First-principles data

| Crystal | Symmetry | Functional | J_s [T] |
|---|---|---|---|
| CoTi3V2(PO4)6 | P1, triclinic | r2SCAN+U | 0.24 |